Calculated properties

(012) FeSi surface in P2_1/c by DFT (r2SCAN) -> WF 4.9 eV
WCrO2Cl4 in C2/m by r²SCAN+U+rVV10 (remark: the magnetic order is undecided) -> highest magnetic moment on any atom 2.36 Bohr magnetons, magnetization 0.31 T, lowest energy among non-FM spin configurations, referenced to FM 0.0 meV per magnetic atom
Bi2O5S in C2/m by r²SCAN+rVV10 -> formation enthalpy -1.2 eV/atom
SnSi3 in C2 by DFT (r2SCAN) -> volumetric mass density 3.40 g/cm³, formation energy with respect to competing phases 62 meV atom⁻¹, cohesive energy E_c 4.25 eV/atom
Zn2GaO6N in P-3 by r²SCAN+rVV10 -> average volume per atom 12 Å³ per atom
Bi2CdS4 in C2/m by G₀W₀@r²SCAN (with r²SCAN's spin-orbit coupling added) -> minimum vertical band gap from one-shot GW with spin-orbit coupling 1.75 eV, theoretical energy difference between the lowest direct and fundamental quasiparticle gaps (G₀W₀ including spin–orbit coupling) 0.18 eV
AlGa4Fe in I4/mcm by DFT (r2SCAN) -> formation enthalpy 0.0 eV/atom
Mo2TiSi in P4_2/mmc by DFT (r2SCAN) -> volumetric mass density 7.58 g/cm³, formation energy with respect to competing phases 40 meV atom⁻¹, cohesive energy E_c 5.61 eV/atom, DOS at the Fermi level 0.53 per eV per atom
Ta3TiC in P2_1/m by DFT (r2SCAN) -> average volume per atom 15 Å³ per atom
Sr3PdZn2Sb4 in Cm, no spin by DFT (r2SCAN) -> average volume per atom 28 Å³ per atom
CaCO3 in P-1 by DD-r²SCANH -> theoretical band gap 9.3 eV
RuWHf in Cmmm by DFT (r2SCAN) -> net magnetization 0.0 μ_B/atom
SnCu3O5 in P1 by HSE06+D3 -> net magnetization 0.0 μ_B/atom
Ti3Zn2O8 in P6_3mc by DFT (r2SCAN) -> volumetric mass density 4.72 g/cm³, formation energy with respect to competing phases 42 meV atom⁻¹, cohesive energy E_c 5.84 eV/atom [lab value: ZnTi1.5O4 (alloy, spinel, Fd-3m): density 4.52 g/cm³ (X-ray density)]
OsNi3MgLi3O8 in P2 by r²SCAN+U -> net magnetization 0.0 μ_B/atom
Cu2Li2O3 in C2 by DFT (r2SCAN) -> volumetric mass density 4.90 g/cm³, formation energy with respect to competing phases 90 meV atom⁻¹, cohesive energy E_c 4.02 eV/atom
CrY in Pbcm by DFT (r2SCAN) -> highest magnetic moment on any atom 3.23 Bohr magnetons, magnetization 0.16 T, abs(P(E_F)) 5 %
SnCoTh in P-62m, double counting: fixed, bands: pbesol, kelvin: 600 by PBEsol+DMFT at 600 K with a fixed double counting, paramagnetic -> band gap of the paramagnetic state from DMFT 0.0 eV, DMFT mass renormalization 1.16, DMFT-calculated electronic heat capacity coefficient per f.u. 2.2 mJ/(mol K²), maximum single-axis long-lived local moment of the paramagnetic phase from DMFT 0.09 Bohr magnetons, largest instantaneous local magnetic moment along one axis from DMFT 1.43 Bohr magnetons
W3Sn2 in P-3m1 by DFT (r2SCAN) -> average volume per atom 23 Å³ per atom
pure-silica chabazite (SiO2) in R-3m, (0001) surface plane by r²SCAN+rVV10 (remark: may be polar) -> specific surface energy 2.0 J/m^2 [lab value: SiO2 (phase not stated): mean surface energy 0.307 J/m² (silica)]
BeHg3S4 in Pmn2_1 by DFT (r2SCAN) -> average volume per atom 22 Å³ per atom
Te2S in C2 by r²SCAN+rVV10 -> average volume per atom 31 Å³ per atom
PtScO4 in I41md by DFT (r2SCAN) -> highest magnetic moment on any atom 0.30 Bohr magnetons, magnetization 0.17 T, abs(P(E_F)) 97 %, lowest energy among non-FM spin configurations, referenced to FM 18.1 meV per magnetic atom
ZnSr2GeS5 in P2_1/c by DFT (r2SCAN) -> volumetric mass density 3.63 g/cm³, formation energy with respect to competing phases 33 meV atom⁻¹, cohesive energy E_c 4.09 eV/atom
Be2BaP2 in I4/mmm by hybrid DFT (HSE06) -> theoretical band gap 0.8 eV
SnCr2Ge in P-3m1 by DFT (r2SCAN) -> formation enthalpy 0.1 eV/atom
SnPb2ZnSr3 in Imm2 by DFT (r2SCAN) -> volumetric mass density 6.13 g/cm³, formation energy with respect to competing phases 50 meV atom⁻¹, cohesive energy E_c 2.87 eV/atom, DOS at the Fermi level 0.28 per eV per atom
Ba4Sb2Te in I-42d, light: 638, lifetime: 1, gap: G0W0, bands: semilocal by a photovoltaic cell's simulation (drift-diffusion, with G0W0's gap and AMSET on r²SCAN's bands) -> power conversion efficiency under 638 nm laser illumination 51.3 %, PV cell open circuit voltage under laser light (λ = 638 nm) 1.31 V, J_sc/P_in (638 nm laser) 476 mA/W, fill factor (FF) under a 638 nm laser 82 %
Mn2LaGe2 in I4/mmm by DFT (r2SCAN) -> incompressibility 79 GPa
GaGeSb in Pmma by r²SCAN+rVV10 -> average volume per atom 27 Å³ per atom
Sc6CaK8GeS16 in P2/m by r²SCANh -> net magnetization 0.0 μ_B/atom
CrAlGeSe5 in C2/m by r²SCAN+rVV10 -> theoretical band gap 0.5 eV